First-principles data

non-crystalline In–Ga–Zn oxide with [In]:[Ga]:[Zn] = 3:1:2, O atom (of a hydroxyl; neighbours Zn at 2.07 Å (which has 4 O), In at 2.12 Å (5 O); H at 0.981 Å; 0.98 Å from the defect) at interstitial H (charge +1; as a hydroxyl; nearest metals Zn at 2.4 Å, In at 2.7 Å, In at 2.7 Å, In at 2.7 Å and Ga at 3.4 Å), spectrum broadened by 1 eV, photon energies calibrated using the experimental ZnO peak; LAK with a full core hole on r2SCAN geometries (remark: such values missed their lab check; a learned potential made the glass); O K-edge XANES onset energy at σ = 0.25 Mb 533.09 eV; center of gravity of the O K-edge absorption from 528 to 548 eV 539.22 eV; position of the 1st of 3 absorption peaks at the O K edge 535.2 eV; E_peak (O K-edge XAS, 2nd of 3 peaks) 538.3 eV; O K-edge XANES peak position (peak 3 of 3) 541.5 eV